Computed values

compound & symmetry & system & functional & remark & result \\
\hline
Sn on Ga's site with added H near the interface of amorphous Al2O3 on amorphous InGaZnO4 & - & 2.5 Å into the amorphous InGaZnO4 from interface 2 & HSE06 hybrid DFT & one site in one model; this method missed its lab check & A$_{iso}$(119Sn) of the atom with the highest spin population, q = +1 -9318.3 MHz \\
HfSiO4 & I41/amd & La on Hf's site next to La on Hf's site, charge 0, spin 1, about C1 symmetry, nucleus: La with 8 O at 2.26 to 2.48 Å, part of the defect, 4.83 Å from the atom with the most spin & DD-PBE0 on HSE06 geometries & the defect's images may have set the spin's place & integrated spin magnetization in the atom's Voronoi volume 0.011 electrons \\